DFT results

compound, space group, case, method, result
intermetallic Pd₄Zn₃In₂, C2/m, -, r2SCAN meta-GGA, 44 component of the elastic stiffness tensor in Voigt notation 31.8 GPa; 25 component of the elastic stiffness tensor in Voigt notation -10.4 GPa; 35 component of the elastic stiffness tensor in Voigt notation -10.6 GPa
Sr5Si2P, I4/mcm, -, r2SCAN meta-GGA, volume per atom 31 Å^3/atom
Ni2IrInB, P4/mmm, -, r2SCAN meta-GGA, 44 component of the elastic stiffness tensor in Voigt notation 36.2 GPa
calcium europium iridium oxide (Ca₂EuIrO₆), R3̄, recoil-free γ-ray resonance absorption by iridium-193, r2SCAN meta-GGA, Ir isomer shift relative to Ir metal 0.09 mm/s; Ir quadrupole splitting -0.57 mm/s; electric field gradient Vzz at Ir -3.67 ×10²¹ V/m²; ηQ(Ir) 0.00